Computed values

aqueous ligand exchange [Cr(H2O)6]³⁺ + C6H4O2²⁻ → [Cr(C6H4O2)(H2O)4]⁺ + 2 H2O, ligand, in any protonation state: catecholate / r²SCAN-D4/SMD//B3LYP-D4 with no outer waters (remark: the same calculation in ωB97M-V/SMD missed its lab check; the method's mean absolute error on like measurements is 8.8 log units) / base-10 logarithm of the binding constant K at 25 °C: 46.5
ligand exchange reaction [Fe(H2O)6]³⁺ + C4H4NO2⁻ → [Fe(C4H5NO2)(OH)(H2O)4]²⁺ + H2O in water, ligand, in any protonation state: succinimidate / ωB97M-V/SMD//B3LYP-D4 with no outer waters (remark: this method missed its lab check; the method's mean absolute error on like measurements is 8.1 log units) / base-10 logarithm of the binding constant K at 25 °C: 19.1 / standard Gibbs free energy of reaction at 25 °C: -109.1 kJ/mol